Calculated properties

| Crystal | Space group | Theory | Result |
|---|---|---|---|
| CeFe2F8 (cerium iron fluoride) | Cm | r2SCAN+U | electrons per atom (filled shells, F 2p) 5.6; band centre from the valence band top (filled shells, F 2p) -5.58 eV |
| Li2CdMoF8 (lithium cadmium molybdenum fluoride) | C2/m | r2SCAN+U | volume 12.3 Å³ per atom |
| NiCu intermetallic | P-3m1 | DFT (r2SCAN) | nearest neighbours (Ni–Ni) 2.43 Å; nearest neighbours (Cu–Cu) 2.49 Å |
| Ra2NiCl6 | Fm-3m | r2SCAN+U+rVV10 | field gradient Vzz (Ra) 0.006 ×10²¹ V/m²; field gradient Vzz (Ni) -0.038 ×10²¹ V/m²; field gradient's asymmetry (Ni) 0.00; quadrupole coupling size (Ni) 0.150 MHz; highest NQR line (Ni) 0.075 MHz; field gradient Vzz (Cl) 3.07 ×10²¹ V/m² |
| KAcHfO4 (potassium actinium hafnium oxide) | I4mm | r2SCAN + spin-orbit coupling | valence spin splitting 81 meV; conduction spin splitting 0.00 meV |
| Ca2MnHfO6 (calcium manganese hafnium oxide) | P2_1/c | r2SCAN+U | sizes of spin moments (with spin-orbit coupling, Mn) 2.60 μB |
| Hf2Au6In | C2/m | DFT (r2SCAN) | quadrupole coupling size (In) 27.9 MHz; highest NQR line (In) 4.47 MHz |
| AgBO2 | Cc | r2SCAN shifted to the HSE06 gap | onset of direct absorption at 1 per μm 4.52 eV; computed onset above band gap 1.75 eV; onset of direct absorption at 10 per μm 5.37 eV; direct absorption at 589 nm 0.00 per μm; efficiency of an ideal solar cell 0.5 μm thick by direct absorption 1.8 % |
| Ag6CdTe4 (silver cadmium telluride) | I-42m | r2SCAN+rVV10 | nearest neighbours (Ag–Te) 2.85 Å; nearest neighbours (Cd–Te) 2.88 Å; nearest neighbours (Ag–Ag) 2.89 Å |
| NiAlCr4S8 (nickel aluminum chromium sulfide) | F-43m | DFT (r2SCAN) | quadrupole coupling size (Al) 1.43 MHz; highest NQR line (Al) 0.428 MHz; field gradient Vzz (Cr) -0.58 ×10²¹ V/m²; field gradient's asymmetry (Cr) 0.24; quadrupole coupling size (Cr) 2.10 MHz; highest NQR line (Cr) 1.06 MHz |
| SrIrAl4Si2 (strontium iridium aluminum silicide) | P4/mmm | DFT (r2SCAN) | nearest neighbours (Si–Si) 2.40 Å; nearest neighbours (Ir–Al) 2.52 Å; nearest neighbours (Sr–Si) 3.21 Å |
| YMnIrSi2 (yttrium manganese iridium silicide) | I-4m2 | DFT (r2SCAN) | electrons per atom (filled shells, Si 3p) 3.0; band centre from the Fermi level (filled shells, Si 3p) -4.02 eV |